TaIrCoAl [P4mm] by AM05 -> average DOS within approximately ±0.4 eV of the Fermi level 0.642 states/eV per atom
NbB [Fm-3m] by DFT (PBEsol) -> average DOS within approximately ±0.4 eV of the Fermi level 0.222 states/eV per atom
V5Mn6Ge [Cmmm] by r2SCAN meta-GGA (remark: doubtful) -> average DOS within approximately ±0.4 eV of the Fermi level 0.465 states/eV per atom, spin polarization around the Fermi energy 25.49 %, highest spin moment of any atom 2.979 Bohr magnetons
SrAuSbSe3 [P21/m], Na-on-Sr substitution, 1 in every 4 substituted by DFT (PBEsol) -> average DOS within approximately ±0.4 eV of the Fermi level 0.179 states/eV per atom
CuFeCoGe2 [P2/c] by HSEsol -> average DOS within approximately ±0.4 eV of the Fermi level 0.281 states/eV per atom
Ba4SnPbBi5 [Pm] by SG4 -> average DOS within approximately ±0.4 eV of the Fermi level 0.506 states/eV per atom
Ni12Sn3Bi [P4/mmm] by r²SCAN+rVV10 -> average DOS within approximately ±0.4 eV of the Fermi level 0.609 states/eV per atom
YNi3Si2 [P63/mmc] by r²SCAN-L -> average DOS within approximately ±0.4 eV of the Fermi level 0.580 states/eV per atom
SrRh6Sn3As [P-6m2], neutral Sr self-interstitial, 33-atom supercell by MS0 -> average DOS within approximately ±0.4 eV of the Fermi level 0.399 states/eV per atom
Ba8SrPt4 [P-1], neutral C in an interstitial position, 26-atom supercell by HSE06 hybrid DFT -> average DOS within approximately ±0.4 eV of the Fermi level 0.543 states/eV per atom
Hf4InTe8 [R-3m] by r²SCAN+SOC -> average DOS within approximately ±0.4 eV of the Fermi level 0.357 states/eV per atom
Pt5NiP [P4/mmm], As-on-P substitution, 1 in every 4 substituted by DFT (PBEsol) (remark: doubtful) -> average DOS within approximately ±0.4 eV of the Fermi level 1.129 states/eV per atom, spin polarization around the Fermi energy -23.92 %, net spin magnetisation per cell 3.635 Bohr magnetons, highest spin moment of any atom 0.566 Bohr magnetons
Pt2SSe2Te [Cm] by r2SCAN meta-GGA -> average DOS within approximately ±0.4 eV of the Fermi level 0.192 states/eV per atom
W3ReSSe7 [P1], Sc-on-W substitution (next to 2 S and 4 Se), 1 in every 6 substituted by rVV10 -> average DOS within approximately ±0.4 eV of the Fermi level 0.442 states/eV per atom
Sc2InAlC [P4/mmm] by r2SCAN meta-GGA -> average DOS within approximately ±0.4 eV of the Fermi level 0.225 states/eV per atom
Pd7SnSb2 [Fmmm], Cd substituting for Sb, 1 in 6 by r²SCAN+SOC -> average DOS within approximately ±0.4 eV of the Fermi level 0.324 states/eV per atom